Simulation summary

Calculations on W5Au3 (Im-3m) with r²SCAN (remark: doubtful: the cell and its end members may not have kept one structure) yield a ΔE_mix vs. Im-3m W and Im-3m Au of 698.2 meV per atom.

With TPSS, we obtain for WAu3 (Fm-3m, No. 225) (remark: doubtful: the cell and its end members may not have kept one structure) a ΔE_mix vs. Im-3m W and Im-3m Au of 524.0 meV per atom.

Calculations on WAu (Pm-3m, No. 221) with SevenNet-l3i5 (machine-learned potential) (remark: doubtful: the cell and its end members may not have kept one structure) yield a ΔE_mix vs. Im-3m W and Im-3m Au of 648.2 meV per atom.

With WC, we obtain for W3Au5 (Im-3m) (remark: doubtful: it includes the strain energy of another functional's geometry) a ΔE_mix vs. Im-3m W and Im-3m Au of 684.1 meV per atom.